DFT results

* ZrNi2Si2 (I4/mmm, #139): PBEsol density of electronic states g(E) within roughly 0.4 eV on either side of the Fermi level 0.613 states/eV per atom
* γ-Nb4N3 (I4/mmm), Hf substituting for Nb (5-fold site), 1 in 20: r²SCAN+SOC density of electronic states g(E) within roughly 0.4 eV on either side of the Fermi level 0.382 states/eV per atom
* HfTaGe (I4/mmm, #139): PBEsol density of electronic states g(E) within roughly 0.4 eV on either side of the Fermi level 0.462 states/eV per atom
* Pd2NiAg3Sn2 (Pm), Pt substituting for Pd (site 2 of 2), 1 in 8: HSE06 density of electronic states g(E) within roughly 0.4 eV on either side of the Fermi level 0.337 states/eV per atom
* SrYPt2P2 (P-3m1, #164), neutral Y vacancy, 24-atom simulation cell: vdW-DF-cx density of electronic states g(E) within roughly 0.4 eV on either side of the Fermi level 0.544 states/eV per atom
* Cs3RbK2Bi2 (P3m1, #156), neutral K vacancy (9-fold site), 32-atom simulation cell: HSE06 density of electronic states g(E) within roughly 0.4 eV on either side of the Fermi level 0.986 states/eV per atom
* TaNbNi (Fmmm, #69), Pt-on-Ni substitution, 1 out of 12: r2SCAN density of electronic states g(E) within roughly 0.4 eV on either side of the Fermi level 0.900 states/eV per atom
* Ti2VMo5N4 (Pmm2, #25), neutral Ti vacancy (site 2 of 2), 24-atom simulation cell: HSE06 density of electronic states g(E) within roughly 0.4 eV on either side of the Fermi level 0.448 states/eV per atom
* YZr2Ga9 (P4/mmm, #123), neutral C interstitial, 24-atom simulation cell: r2SCAN density of electronic states g(E) within roughly 0.4 eV on either side of the Fermi level 0.353 states/eV per atom
* MgNi6Ga8 (R-3, #148), neutral Mg antisite on the Ga site (6-fold site), 30-atom simulation cell: HSE06 density of electronic states g(E) within roughly 0.4 eV on either side of the Fermi level 0.257 states/eV per atom
* Hf2TiTaN (P4/mmm, #123), neutral Hf vacancy, 40-atom simulation cell: PBEsol density of electronic states g(E) within roughly 0.4 eV on either side of the Fermi level 0.808 states/eV per atom
* Ti3SiO (Cmcm, #63), As-on-Si substitution, 1 out of 6: PBEsol density of electronic states g(E) within roughly 0.4 eV on either side of the Fermi level 0.548 states/eV per atom
* TiMo7N8 (P-6m2, #187), Sb-on-Mo substitution (site 3 of 4), 4.76% Sb substitution: PBEsol density of electronic states g(E) within roughly 0.4 eV on either side of the Fermi level 0.395 states/eV per atom
* PtCoO2 (R-3m), Al substituting for Pt, 1 in 7: HSE06 (remark: doubtful) density of electronic states g(E) within roughly 0.4 eV on either side of the Fermi level 0.068 states/eV per atom
* TiMoCN (P63mc): optB86b-vdW density of electronic states g(E) within roughly 0.4 eV on either side of the Fermi level 0.614 states/eV per atom, spin polarisation of the electronic states near the Fermi level 4.13 %, maximum local spin moment 0.528 μ_B
* V3W5 (Im-3m, #229), Nb-on-W substitution (next to 6 V and 2 W), 1 out of 20: r2SCAN density of electronic states g(E) within roughly 0.4 eV on either side of the Fermi level 0.701 states/eV per atom
* Hf3ZrN (Pm-3m, #221), O-on-N substitution, 1 out of 8: optB88-vdW density of electronic states g(E) within roughly 0.4 eV on either side of the Fermi level 0.798 states/eV per atom
* LaMnAl3 (R-3m), Mg substituting for Mn, 1 in 7: r²SCAN+rVV10 (remark: doubtful: the average over energy may be far from the value at the Fermi level itself, and can even change the other way) density of electronic states g(E) within roughly 0.4 eV on either side of the Fermi level 0.305 states/eV per atom
* HfMn4Al (F-43m, #216), neutral Al vacancy, 24-atom simulation cell: mBEEF density of electronic states g(E) within roughly 0.4 eV on either side of the Fermi level 1.057 states/eV per atom, spin polarisation of the electronic states near the Fermi level 14.05 %
* Sr4AuZn3 (Pmm2, #25), neutral Zn vacancy (site 3 of 3), 32-atom simulation cell: HSE06 density of electronic states g(E) within roughly 0.4 eV on either side of the Fermi level 0.667 states/eV per atom
* TaVMo6 (P4/mmm, #123): optB88-vdW density of electronic states g(E) within roughly 0.4 eV on either side of the Fermi level 0.557 states/eV per atom
* CaZnSi (P63/mmc, #194), neutral Si vacancy, 54-atom simulation cell: PBEsol density of electronic states g(E) within roughly 0.4 eV on either side of the Fermi level 0.328 states/eV per atom
* BaGa4 (I4/mmm, #139), Ge-on-Ga substitution (4-fold site), 1 out of 20: r²SCAN+SOC density of electronic states g(E) within roughly 0.4 eV on either side of the Fermi level 0.247 states/eV per atom
* TiHf2NbO8 (Pmm2, #25), neutral O vacancy (site 6 of 8), 24-atom simulation cell: v2-sregTM density of electronic states g(E) within roughly 0.4 eV on either side of the Fermi level 0.238 states/eV per atom
* L12 AuCu3, Hf-on-Au substitution, 1 out of 8: LDA density of electronic states g(E) within roughly 0.4 eV on either side of the Fermi level 0.325 states/eV per atom
* Sc5Si2As (Fmmm, #69): r2SCAN density of electronic states g(E) within roughly 0.4 eV on either side of the Fermi level 1.093 states/eV per atom
* HfIrCu4 (F-43m, #216), neutral H interstitial, 24-atom simulation cell: PBEsol density of electronic states g(E) within roughly 0.4 eV on either side of the Fermi level 0.543 states/eV per atom
* Hf3Zr9O4 (R32), F substituting for O (next to 3 Hf and 3 Zr), 1 in 8: r²SCAN+D3(BJ) density of electronic states g(E) within roughly 0.4 eV on either side of the Fermi level 0.542 states/eV per atom
* MgPd9Zn2 (P4/mmm, #123), Hg-on-Zn substitution, 1 out of 8: r²SCAN+SOC density of electronic states g(E) within roughly 0.4 eV on either side of the Fermi level 0.815 states/eV per atom
* In2GaBSb4 (Pmm2, #25), Pb-on-In substitution, 1 out of 8: PBEsol density of electronic states g(E) within roughly 0.4 eV on either side of the Fermi level 0.181 states/eV per atom
* BaCaZn2Ga2 (P-3m1, #164): LDA+SOC density of electronic states g(E) within roughly 0.4 eV on either side of the Fermi level 0.514 states/eV per atom
* Au7Sb3 (P-1, #2): rev-vdW-DF2 density of electronic states g(E) within roughly 0.4 eV on either side of the Fermi level 0.370 states/eV per atom